{"compound": "cubic Cu4MgY", "space_group": "F-43m", "method": "r2SCAN meta-GGA", "shortest Cu–Cu bond length [Å]": 2.51, "first-neighbor distance r(Mg–Cu) [Å]": 2.97, "first-neighbor distance r(Y–Cu) [Å]": 2.97}
{"compound": "monoclinic InPdTi2", "space_group": "P2_1/m", "method": "r2SCAN meta-GGA", "modulus of rigidity [GPa]": 36.5, "Young's modulus E [GPa]": 99.8, "ν": 0.37, "ρ [g/cc]": 7.59, "modulus of hydrostatic compression [GPa]": 126, "Ranganathan–Ostoja-Starzewski anisotropy index": 4.0}
{"compound": "rhombohedral CaF6Ti", "space_group": "R-3", "method": "r2SCAN shifted to the HSE06 gap", "refractive index extrapolated to infinite wavelength": 1.46, "high-frequency relative permittivity": 2.12, "refractive index n (λ = 589 nm)": 1.47, "long-wavelength refractive-index anisotropy": 0.001, "birefringence value (Δn) at λ = 589 nm": 0.001, "reciprocal dispersive power": 52}
{"compound": "tetragonal Ir2LaScTa", "space_group": "I-4m2", "method": "r2SCAN meta-GGA", "size of the Sc NMR quadrupolar coupling CQ [MHz]": 25.9, "maximum scandium nuclear quadrupole resonance (NQR) frequency [MHz]": 5.55, "Vzz(Ta) [×10²¹ V/m²]": 16.7, "tantalum electric field gradient (EFG) asymmetry parameter": 0.00, "size of the Ta NMR quadrupolar coupling CQ [MHz]": 1284, "maximum tantalum nuclear quadrupole resonance (NQR) frequency [MHz]": 275}
{"compound": "rhombohedral Ga6Zn7", "space_group": "R-3m", "method": "r2SCAN meta-GGA", "Fermi-level density of states [per eV per atom]": 0.31}
{"compound": "NiTeSe2", "space_group": "P21", "method": "r2SCAN+rVV10", "electron occupation of the 3d subshell per nickel atom": 8.8, "Ni 3d-band center vs. VBM (occupied states) [eV]": -1.61, "electron occupation of the 5s subshell per tellurium atom": 1.9, "Te 5s-band center vs. VBM (occupied states) [eV]": -11.75, "electron occupation of the 5p subshell per tellurium atom": 3.6, "Te 5p-band center vs. VBM (occupied states) [eV]": -4.05}
{"compound": "monoclinic N2O3Ti3", "space_group": "Cm", "method": "r2SCAN+SOC", "spin splitting of the valence band [meV]": 0.00, "conduction band spin-splitting energy [meV]": 0.00}
{"compound": "monoclinic CuS3SnTb", "space_group": "P2_1/m", "method": "r2SCAN meta-GGA", "remark": "4f levels left out", "calculated bandgap energy [eV]": 1.48}
{"compound": "tetragonal HfMn2W", "space_group": "P4/mmm", "method": "r2SCAN meta-GGA", "interband part of Im ε(ω) at a photon energy of 0.5 eV": 2.8, "interband part of Im ε(ω) at a photon energy of 0.75 eV": 4.4, "interband part of Im ε(ω) at a photon energy of 1 eV": 12, "interband part of Im ε(ω) at a photon energy of 1.25 eV": 24, "interband part of Im ε(ω) at a photon energy of 1.5 eV": 34, "interband part of Im ε(ω) at a photon energy of 2 eV": 36}
{"compound": "tetragonal Ga2Ir2Na", "space_group": "P4/mbm", "method": "r2SCAN meta-GGA", "ħω_p (intraband, unscreened) [eV]": 4.10, "minimum Drude plasma frequency over polarization directions [eV]": 4.01, "lowest plasmon energy [eV]": 17.73, "plasmonic figure of merit −ε′/ε″ at 633 nm": 0.23, "opaque-surface solar absorptance α_sol [%]": 44, "daylight transmittance of a 10 nm film [%]": 34}
{"compound": "monoclinic As2PPd8", "space_group": "C2/m", "method": "r2SCAN meta-GGA", "plasma energy [eV]": 3.78, "r.m.s. Fermi speed [×10⁵ m/s]": 5.58, "product of resistivity and mean free path [×10⁻¹⁶ Ω m²]": 20.1, "minimum plasma frequency [eV]": 2.90, "largest principal plasma frequency [eV]": 4.17, "ρλ along the most favorable axis [×10⁻¹⁶ Ω m²]": 15.9}
{"compound": "Hf4Co3Al16", "space_group": "P4/mmm", "method": "r2SCAN meta-GGA", "absorption cross section per unit volume of a small sphere in water from 400 to 700 nm [μm²/μm³]": 13, "absorption cross section per unit volume of a small sphere in water from 700 to 1350 nm [μm²/μm³]": 4.3}